tetragonal ordered AlAs0.5Sb0.5 [P-4m2, No. 115] / GGA-PBE / elastic constant C33 88.88 GPa / elastic constant C44 43.12 GPa
Ga2AlP3 [I-4m2], on the lattice of Ga2AlAs3 / GGA-PBEsol / elastic constant C33 93.80 GPa / elastic constant C44 53.94 GPa